Simulation summary

PET-OMat-S (machine-learned potential) gives Ba2CrMnO6 in P-3m1 (+1% biaxial strain parallel to (0001)) a total energy per atom referenced to zero strain of 1.671 meV per atom and an average in-plane stress (σxx + σyy)/2 (tensile > 0) of 1.800 GPa.

DFT (PBE) predicts that Ga2SbB3N6 in P3m1 has a formation enthalpy of -0.09 eV atom⁻¹.